DFT results

## Co(CH₂CHCH₂)(CO)₂* → Co(CO)₂* + CH₂CHCH₂* on Al/Co-terminated CoAl(110)
RPBE//rev-vdW-DF2 results
remark: this method puts whole depositions too far uphill
surface reaction energy ΔE, each adsorbate in its own cell: -0.17 eV

## Mo(110) with one threefold-site O atom per two top-layer Mo atoms (2×1 periodicity), surface Mo atom (bonded to O and 10 Mo, and to O of the adsorbate; 1.1 Å below the adsorbate-free surface's top heavy atom) beside intact adsorbed SiMe3(OMe), coverage 0.89 × 10¹⁴ cm⁻²
r2SCAN ΔSCF on r2SCAN+rVV10 geometries results
remark: its lab check passed, but had no case like this; at best metastable, as a reacted form is lower
Mo 3d5/2 binding energy (referenced to the Fermi level, calibrated to one measured line): 228.20 eV
Mo 3d5/2 binding energy shift relative to the substrate peak: 0.30 eV
ΔBE_initial(Mo 3d5/2) vs. substrate peak: 0.46 eV
Mo 3d5/2 core-level shift from the substrate line (final-state part only): -0.16 eV

## single oxygen vacancy with 2 extra F near the amorphous SiO₂/amorphous InGaZnO₄ heterointerface (model 2), 0.5 angstroms inside the InGaZnO₄ (amorphous) from interface 1
HSE06 results
remark: one site in one model; includes a wider rearrangement of the stack; not checked against measurements
−ΔE for the capture of 2 free F atoms, with q = 0 before and after capture: 10.50 eV

## the aqueous cleavage of the Ge-H bond of GeH(SiH3)2-H (a cluster model of SiGe) by HF2⁻, 3 further explicit waters, etchant at 1 mol/L, direct path with no adduct
LC-ωPBE-D3(BJ)/SMD//B3LYP-D4 results
remark: this method missed its lab check; the change with temperature is unreliable; ωB97M-V's barriers for Ge and SiGe are far above those from measured etch rates
per-bond log10 TST rate (rate in s⁻¹) for 1 M etchant at T = 80 °C: -9.6

## near-surface diffusion of atomic H into the Ir(100) slab, H at 1.7 at./nm², from its strongest binding site on the surface to its strongest within 2.15 Å below it
r2SCAN+rVV10 on rescaled rev-vdW-DF2 geometries results
remark: the real surface reconstructs, unlike this one; not fully relaxed
overall activation barrier E_a (not ZPE-corrected): 2.11 eV

## [Mn(C₃H₄N₂)(OH)(H₂O)₄]+ in water, octahedral, sextet, ligand bound by 1 ring N, protonated at ring N; ligand, in any protonation state: pyrazole
B3LYP-D4/C-PCM with no outer waters results
bond distance d(O–H) for the H with the most positive atomic charge: 0.971 Å
ZPVE: 470.4 kJ/mol
CN of Mn: 6

## gas-phase reaction Se(OiPr)2 → Se(OH)(OiPr) + propene
PBE0-D3(BJ) results
remark: not checked against measurements
single-step barrier height in enthalpy at 298 K: 220.6 kJ/mol
ΔS^‡ for one step at 298 K, 1 bar: 14 J/(mol K)

## single Ru interstitial in amorphous sp² BN, averaged over the lowest-energy site in each cell
r2SCAN results
remark: not checked against measurements; the glass is a bond-switching model
ε(+/0) − E_v: 0.91 eV
ε(0/-) − E_v: 1.69 eV

## AlN, N interstitial, charge +1, spin 1, about Cs symmetry, nucleus: N with 1 N at 1.27 Å and 2 Al at 1.90 to 1.92 Å, part of the defect and with the most spin, mean of 2 alike
HSE06 results
¹⁴N isotropic hyperfine coupling constant: 10.2 MHz
dipolar hyperfine coupling T of ¹⁴N (A∥ = A_iso + 2T): 12.7 MHz
¹⁴N nuclear quadrupole coupling constant: -1.60 MHz
η: 0.14
∫(ρ↑ − ρ↓) dV over the atom's Voronoi cell: 0.821 electrons
site-projected net spin of s character (PAW sphere): 0.017 electrons

## GaN, Ir interstitial, overall spin moment 1 μB when the defect charge is 0, 0 μB when it is -1
r2SCAN results
remark: such values missed their lab check
structural relaxation energy of the q = 0 state from the atomic positions of the q = -1 state: 0.55 eV
Huang-Rhys parameter for charge state 0, from the relaxed geometry of charge state -1: 11
effective vibrational energy ħΩ of the charge 0 state along the 0/-1 configuration coordinate: 45 meV
structural relaxation energy of the q = -1 state from the atomic positions of the q = 0 state: 0.55 eV
Huang-Rhys parameter for charge state -1, from the relaxed geometry of charge state 0: 11
effective vibrational energy ħΩ of the charge -1 state along the 0/-1 configuration coordinate: 44 meV

## gaseous Co(CO)(NO)(OH2), name: aqua(carbonyl)(nitrosyl)cobalt
ωB97M-V//ωB97X-D3(BJ) results
remark: not checked against measurements; spin-contaminated
vertical ionization potential: 6.92 eV
adiabatic ionization energy (AIE): 6.58 eV
electron affinity (vertical): 0.19 eV
adiabatic electron affinity for forming the anion as weakly bound fragments: 1.12 eV

## cubic GaP (F4̄3m), substitutional Ge solute on the Ga site at a coherent (111) twin boundary, twinned by rotation, not reflection, net charge +1
HSE06 on r2SCAN geometries (VASP) results
remark: not checked against measurements; uncertain by about 0.005 eV from the potential step across the fault
dopant segregation energy at the site closest to the fault plane, taken from the side of the polar fault with the lower dopant energy, negative values meaning segregation is favored: 0.006 eV
dopant segregation energy at the most favorable site near the fault, taken from the side of the polar fault with the lower dopant energy, negative values meaning segregation is favored: -0.005 eV

## cluster of 4 Sn atoms on the bare MgO(100) surface, lowest total energy among the structures sampled, no cluster-surface reaction
PBEsol results
remark: the same calculation in r2SCAN+rVV10 missed its lab check; the flat form isn't level
−E_form per atom of the adsorbed cluster, relative to isolated adatoms (positive = stable): 1.49 eV
energy to remove one atom from the cluster as an isolated adatom: 2.45 eV
ΔE of fission into supported clusters of size 2 and 2: 1.85 eV

## a-In-Ga-O (cation ratio In:Ga = 1:2), O atom (bonded to 1 In and 3 Ga; 2.87 Å from the defect) at interstitial H (charge -1; as H on metal; nearest metals In at 1.9 Å, In at 1.9 Å, Ga at 2.7 Å, Ga at 2.8 Å and Ga at 3.3 Å)
LAK on r2SCAN geometries results
remark: such values missed their lab check; a learned potential made the glass; usually not the lowest form at this charge
¹⁷O QCC (C_Q): 3.18 MHz

## gaseous Ru(EtCp)Me(CO)2, name: dicarbonyl(ethylcyclopentadienyl)(methyl)ruthenium
ωB97M-V without VV10//ωB97X-D3(BJ) results
molecular dipole moment: 3.47 D

## beta-Si₃N₄, complex of the H interstitial and the H interstitial, lowest-energy configuration for each charge state
r2SCAN results
remark: the pair may not be bound; not checked against measurements
V_rel (q = -2, E_F = VBM): 8.3 Å3
trace of the relaxation volume tensor for q = -2, E_F at the CBM: 3.7 Å3
dE_f/dε_∥ ((001) biaxial strain, tension positive, charge state -2, E_F = E_VBM): -306 meV/%
strain derivative of the defect formation energy for uniaxial stress along [100] (tensile strain positive), charge state -2, E_F at the VBM, minimum over defect orientations: -109 meV/%
strain coefficient of the formation energy (tension positive) for uniaxial loading along [100] with free lateral relaxation, most positive over orientations, charge -2, Fermi level at E_V: -51 meV/%

## rhombohedral Nb₂CS₂ (R3̄m), r2SCAN-relaxed structure
r2SCAN + Boltzmann transport with a constant mean free path results
remark: this method missed its lab check; without dispersion, so weakly bound layers or chains may lie too far apart; the mean Hall coefficient's sign depends on the scattering that is assumed; the bands' parts of the mean Hall coefficient nearly cancel, so unequal scattering could change even its sign; so anisotropic that a polycrystal's value can lie far from the mean
ordinary R_H (B ∥ a, B → 0, 295 K): 1.76 ×10⁻¹⁰ m³/C
R_H (ordinary, B → 0, B ∥ c, T = 295 K, negative if electron-like): -6.29 ×10⁻¹⁰ m³/C
ordinary Hall effect (OHE) coefficient averaged over orientations at 295 K (weak field, negative for electrons): -0.924 ×10⁻¹⁰ m³/C

## hydroxylated monoclinic ZrO₂(1̄11) facet bearing 4.5 bridging OH groups per square nanometer, bis(cyclopentadienyl)dimethylhafnium adsorbed, cell footprint 1.33 nm², gas pressure set to 10 Pa
transition-state theory on ωB97M-V//r2SCAN+rVV10 results
remark: not checked against measurements; includes a rearrangement of the surface
log10 of the fractional coverage of physisorbed or chemisorbed intact molecules in equilibrium with the gas at 250 °C, not counting reactions: -4.3

## initially pristine wurtzite ZnO(101̄0) with HBr adsorbed at 6.0 nm⁻², removal of one surface atom as H2O(g), cell area 1.34 nm²
HSE06//r2SCAN+rVV10 results
remark: not checked against measurements; a rebuilt layer, which a real surface needn't reach; an upper bound
energy required for removal at the least strongly held site found, any ligands being taken from the surface: 0.96 eV

## hexagonal Ru (P6₃/mmc), Si at a substitutional site
LAK + defect scattering theory results
isotropic average of the dilute-limit defect resistivity per at.%: 7.68 μΩ cm per at.%

## reaction Ti(N(CH3)2)3(Cp)* → Ti(N(CH3)2)2(Cp)* + N(CH3)2* on N/Ti-terminated TiN(100)
harmonic transition-state theory on RPBE//rev-vdW-DF2 results
log10 of the reverse reaction rate per site in s⁻¹ at unit coverages and 300 °C: -10.9
log10 of the reaction probability per gas-surface collision at 300 °C: -35.6

## monoclinic P21/c ZrO₂ co-doped with Y (12.5%) and Nb (12.5%) on the cation sublattice, 0 GPa, Zr₂₄Y₄Nb₄O₆₄ quasirandom supercell, single configuration
r2SCAN+rVV10 results
remark: not checked against measurements
tr(ε_∞)/3: 4.98

## sulfur-doped GaAs (F-43m) with a dopant concentration of 8.1×10²⁰ atoms/cm³ (3.7% of the arsenic replaced), periodic charge-neutral doping, pristine r2SCAN lattice constants, SOC not included
LAK on r2SCAN geometries results
remark: the same calculation in HSE06 missed its lab check; the sampled k-points may miss some valleys
upward shift of the absorption onset energy (pristine host, same electron density, uniform neutralising background): 0.651 eV
optical mass of the pristine host at the same free-electron density with compensating jellium: 0.217 m_0
unscreened ħω_p (undoped host, same electron count, jellium background): 2.27 eV

## amorphous SiO₂ with 4.1×10¹⁴ OH/cm², reaction O-H* + Ru(C6H6)(chd) → O-Ru(chd)(C6H6·H)* (Ru(C6H6)(chd) = (benzene)(1,3-cyclohexadiene)ruthenium), supercell area of 1.45 nm²
HSE06-D3(BJ)//r2SCAN+rVV10 results
remark: not checked against measurements; one patch of a glass that a learned potential made; the slab has a lower form
ΔE_rxn (separated reactants → adsorbed products): -0.11 eV